Calculated properties

[harmonic transition-state theory on rev-vdW-DF2] reaction Al(CH3CH(CH2)CH3)(dmap)* → Al(dmap)* + CH3CH(CH2)CH3* on Al/Cu-terminated θ-CuAl2(101), dmap: 1-dimethylamino-2-propoxide (remark: this method missed its lab check on barriers): log10 of the forward rate constant in s⁻¹ (200 °C) = 3.2, log10 of the forward rate constant in s⁻¹ (300 °C) = 4.9, log10 of the forward rate constant in s⁻¹ (400 °C) = 6.1, log10 of the backward rate constant in s⁻¹ (300 °C, per site at unit coverages) = 5.4
[harmonic transition-state theory on r2SCAN+rVV10//rev-vdW-DF2] reaction RhCl(CO)* → RhCl* + CO* on the Al/Rh termination of RhAl(110) precovered by Cl at 4.0 per nm², supercell area of 1.01 nm² (remark: the same calculation in rev-vdW-DF2 missed its lab check on clean surfaces' barriers; the layer rearranges into a higher form than its reference, and a lower one may exist; the barrier may be too high, as the path starts above the reactants' lowest state): log10 of the forward rate constant in s⁻¹ (200 °C) = 2.3, log10 of the forward rate constant in s⁻¹ (300 °C) = 4.2, log10 of the forward rate constant in s⁻¹ (400 °C) = 5.5
[harmonic transition-state theory on optB88-vdW//rev-vdW-DF2] the reaction Al(CH3)2Cl* → Al(CH3)Cl* + CH3* on Al-terminated RuAl(100) precovered with 13.0 F per nm², 1.07 nm² cell (remark: the same calculation in rev-vdW-DF2 missed its lab check on clean surfaces' barriers; the surface itself rearranges; the layer rearranges into a higher form than its reference, and a lower one may exist; an adsorbed state may be short-lived; the barrier may be too high, as the path starts above the reactants' lowest state; may be too fast, as any rise to the separated fragments isn't counted): log10 of the forward rate constant in s⁻¹ (200 °C) = 2.7, log10 of the forward rate constant in s⁻¹ (300 °C) = 4.3, log10 of the forward rate constant in s⁻¹ (400 °C) = 5.4
[harmonic transition-state theory on rev-vdW-DF2] the reaction Ti(N(CH3)2)Cp(NH)* + H* → TiCp(NH)* + HN(CH3)2* on N/Ti-terminated TiN(100) (remark: this method missed its lab check on barriers; the saddle is only one stage's, and another may be higher; DFT didn't follow the whole path): log10 of the forward rate constant in s⁻¹ (200 °C, per site at unit coverages) = -2.6, log10 of the forward rate constant in s⁻¹ (300 °C, per site at unit coverages) = 0.2, log10 of the forward rate constant in s⁻¹ (400 °C, per site at unit coverages) = 2.1, log10 of the backward rate constant in s⁻¹ (300 °C, per site at unit coverages) = 5.8
[harmonic transition-state theory on optB88-vdW//rev-vdW-DF2] reaction MoBr4* + SiH3* → MoBr3* + SiH3Br* on the Si-terminated Mo5Si3(110) surface (remark: the same calculation in rev-vdW-DF2 missed its lab check on barriers; close to its periodic image, so may depend on the cell's size): log10 of the forward rate constant in s⁻¹ (200 °C, per site at unit coverages) = -0.5, log10 of the forward rate constant in s⁻¹ (300 °C, per site at unit coverages) = 1.8, log10 of the forward rate constant in s⁻¹ (400 °C, per site at unit coverages) = 3.4, log10 of the backward rate constant in s⁻¹ (300 °C, per site at unit coverages) = -6.7
[harmonic transition-state theory on rev-vdW-DF2] reaction Ru(C6H6)(tmm)* → Ru(C6H6)* + tmm* on Ru(0001) precovered with 7.5 CO per nm², 1.59 nm² cell, tmm: trimethylenemethane (remark: this method missed its lab check on clean surfaces' barriers; the path may rise further; only an estimate, as no saddle converged; may be too fast, as any rise to the separated fragments isn't counted): log10 of the forward rate constant in s⁻¹ (200 °C) = -31.6, log10 of the forward rate constant in s⁻¹ (300 °C) = -24.0, log10 of the forward rate constant in s⁻¹ (400 °C) = -18.7, log10 of the reaction probability per collision from the gas (300 °C, if the layer doesn't block it) = -25.0
[harmonic transition-state theory on RPBE//rev-vdW-DF2] reaction Ir(EtCp)(CO)2* → Ir(CO)2* + (EtCp)* on Ir(111) precovered with 5.6 NH per nm², supercell area of 1.61 nm² (remark: the layer rearranges into a higher form than its reference, and a lower one may exist; an adsorbate's ring lies on the surface, and has nearly left its metal; the layer has a lower arrangement that the search missed; the barrier may be too high, as the path starts above the reactants' lowest state; the search may have missed a lower arrangement of the layer; no saddle, and the path may rise further; may be too fast, as any rise to the separated fragments isn't counted): log10 of the forward rate constant in s⁻¹ (200 °C) = 6.9, log10 of the forward rate constant in s⁻¹ (300 °C) = 8.0, log10 of the forward rate constant in s⁻¹ (400 °C) = 8.8
[harmonic transition-state theory on rev-vdW-DF2] reaction Ru(Me-amd)2(CO)2* + H* → Ru(Me-amd)(CO)2* + HMe-amd* on Ru/Si-terminated CsCl-type RuSi(110), HMe-amd: N,N'-dimethylacetamidine, Me-amd: N,N'-dimethylacetamidinate (remark: this method missed its lab check on barriers; the saddle is only one stage's, and another may be higher; the barrier may be far too high, as the path may not begin at the reactant's lowest pose; DFT didn't follow the whole path): log10 of the forward rate constant in s⁻¹ (300 °C, per site at unit coverages) = 8.7, log10 of the forward rate constant in s⁻¹ (400 °C, per site at unit coverages) = 9.5